- bilayer of WSiGeN4 (N-Si-N-W-N-Ge-N from the bottom) on WSiGeN4 (N-Ge-N-W-N-Si-N from the bottom) in AbBcBbA AcCbCcA stacking, bottom-up stacking notation, uppercase anions: rev-vdW-DF2 (remark: not checked against measurements) E − E(AbBcBbA BaAcAaB) 86.28 meV per unit cell, vertical distance between the nearest atomic planes of adjacent layers 3.488 Å